Calculated properties

According to HSE06, MgGa2GeN4 in I-4 has a calculated Eg (direct) of 3.304 eV.